Task: estimate the DFT (r2SCAN) result for Co4Ti3Al (Im-3m, No. 229) (lattice fixed to that of Co4Ti3Fe).
Answer: lowest zone-center optical phonon frequency (negative if imaginary) 177.2 cm-1